When a surface Co atom (bonded to 9 Co, and to O of the adsorbate; 0.1 Å above the adsorbate-free surface's top heavy atom; one of 6 alike) beside reacted O2 (split into 2 × O (on Co)) on pristine cobalt (0001) substrate (coverage 1.19 × 10¹⁴ cm⁻²) is calculated with PBEsol ΔSCF on r2SCAN+rVV10 geometries (remark: its calibration, in a metal, may not carry over; other products may be lower; about the mean of a spin-split line), the EB(Co 2p3/2) (EF = 0, calibrated to one experimental line) is 778.37 eV.